PbO (P4/nmm), 2D sheet, 3-layer-thick film by rVV10 => mean nearest-neighbour (NN) spacing 2.362 angstrom, geometric thickness (center to center of the outermost atoms) 12.51 angstrom, average layer-to-layer distance 5.052 angstrom
ordered GaSe0.5S0.5 (P63mc), 2D sheet, 2-layer-thick film by r2SCAN+D3(BJ) (remark: doubtful) => valence band maximum below the vacuum level 5.7 eV
Zr3O (P6322), neutral O interstitial, simulation box of 24 atoms by PBEsol => maximum host-atom displacement 0.028 angstrom
PtHfSi2 (Pmc21) by MACE-MPA-0 (machine-learned potential) (remark: doubtful: it relaxed to a cell whose proportions differ from the given one's by over 8%) => bulk modulus B0 123 GPa